## monoclinic Cd<sub>2</sub>O<sub>7</sub>V<sub>2</sub> (C2/m)
r2SCAN results
bulk modulus: 96 GPa

## monoclinic GaIn<sub>3</sub>N<sub>4</sub> (Pm)
BEEF-vdW results
remark: doubtful: the gap is so narrow that the bands may be crossed or inverted
calculated band gap: 0.1 eV

## trigonal SSe<sub>2</sub>TeTi<sub>2</sub> (P3m1)
r²SCAN+rVV10 results
remark: doubtful: it includes the strain energy of another functional's geometry
formation energy: -1.2 eV/atom

## triclinic GaS<sub>3</sub>ScTeZn (P1)
HSE06 results
calculated band gap: 2.8 eV

## FeSi-type AlPt, [110]–[001] shear strain: +0.75%
SevenNet-0 (machine-learned potential) results
remark: without LO-TO splitting
highest zone-center phonon: 300 cm-1

## ZrGa2-type Al<sub>2</sub>Ti, under biaxial strain of -3% in the (100) plane
r2SCAN results
remark: without LO-TO splitting
highest zone-center phonon: 395 cm-1

## tetragonal FeRh<sub>2</sub>Sc<sub>3</sub> (P4/mmm)
PET-OMat-S (machine-learned potential) results
bulk modulus: 124 GPa

## rhombohedral CsF<sub>6</sub>I (R-3m)
HSE06 results
calculated band gap: 5.3 eV

## cubic BaPdY<sub>3</sub> (Pm-3m)
LDA results
remark: doubtful
density of states within about 0.2 eV of the Fermi level: 1.453 states/eV per atom

## rhombohedral BaNa<sub>4</sub>P<sub>2</sub> (R-3m)
evGW@r²SCAN results
calculated band gap: 2.0 eV

## orthorhombic Al<sub>3</sub>SbTe<sub>2</sub> (Immm)
PBEsol results
elastic Debye temperature: 295.0 K

## InGa3Al2P6 (Cm)
PBEsol results
electron effective mass: 0.36 m_e

## Cu2In2SO3 (Cm)
evGW0@PBEsol results
calculated smallest direct gap: 1.464 eV

## Sr2Ni2Ru2Si3Ge (C2)
rSCAN results
calculated band gap: 0.0 eV

## trigonal HfS<sub>3</sub>Se<sub>5</sub>Zr<sub>3</sub> (P3m1)
LDA results
remark: doubtful: the gap is so narrow that the bands may be inverted
hole mass (harmonic mean over directions): 0.254 m_e

## orthorhombic HgMg<sub>2</sub>Se<sub>3</sub>TeZn (Pmm2)
r2SCAN results
remark: doubtful
hole mass (harmonic mean over directions): 0.327 m_e